Simulation summary

a-InGaZnO4 at a low density of 5.24 g/cm³, Zn atom (bonded to 4 O; 3.45 Å from the defect) at interstitial H (charge -1; as a hydroxyl; nearest metals Zn at 2.5 Å, Ga at 2.5 Å, In at 2.6 Å, In at 2.7 Å and Zn at 3.0 Å) / LAK on r2SCAN geometries (remark: such values missed their lab check; a learned potential made the glass; metals trap two of the electrons, and in HSE06 such forms are almost never as stable as charge +1; includes a lasting rearrangement of the glass) / zinc-67 quadrupolar coupling C_Q: 10.4 MHz